monoclinic zirconium dioxide (P21/c, #14), oxygen interstitial neighboring a hafnium substitutional on zirconium, charge -1, spin 1/2, about C1 symmetry, nucleus: Zr with 8 O at 2.06 to 2.37 Å, 2.35 Å from the atom with the most spin by HSE06 (remark: this charge is never the stable one) -> CQ(⁹¹Zr) -33.6 MHz, EFG asymmetry (Vxx − Vyy)/Vzz 0.81, spin density integrated over the atom's Voronoi cell -0.005 electrons, s-orbital spin population in the atom's PAW sphere -0.001 electrons, d-orbital spin population in the atom's PAW sphere -0.004 electrons
HfZrO4 (Pc), Al on Hf's site next to F on O's site, polar orthorhombic phase, Hf and Zr in alternate (001) planes, charge +1, spin 1/2, on the O site with 2 Hf and 1 Zr at a mean 2.11 Å, about C1 symmetry, nucleus: Zr with 7 O at 2.02 to 2.43 Å, 2.43 Å from the atom with the most spin by HSE06 (remark: a lower, rearranged state exists) -> CQ(⁹¹Zr) -51.8 MHz, EFG asymmetry (Vxx − Vyy)/Vzz 0.22, spin density integrated over the atom's Voronoi cell -0.008 electrons, s-orbital spin population in the atom's PAW sphere -0.001 electrons, integrated p spin density inside the atomic PAW sphere -0.001 electrons, d-orbital spin population in the atom's PAW sphere -0.005 electrons